Mo-doped Σ9 (221)[11̄0] symmetric tilt grain boundary in fcc Ir, 1.13 solute atoms per nm²
functional: r2SCAN meta-GGA
remark: this method missed its lab check
segregation energy from its most stable site in bulk Ir (negative if bound) (most stable site): -0.20 eV